According to r2SCAN+rVV10, a surface Ga atom (bonded to H and 3 O; level with the adsorbate-free surface's top heavy atom) beside reacted trisilylamine (split into H8NSi3 (on Ga and O) and H (on Ga)) on β-Ga₂O₃ (010) surface without adsorbates (surface coverage 0.73 nm⁻²) (remark: the surface is metastable, as it has a lower form; other products may be lower) has a length of the Ga–H bond of 1.53 Å, a distance from Ga to its nearest bonded O neighbour of 1.83 Å and a maximum Ga–O bond length of 1.98 Å.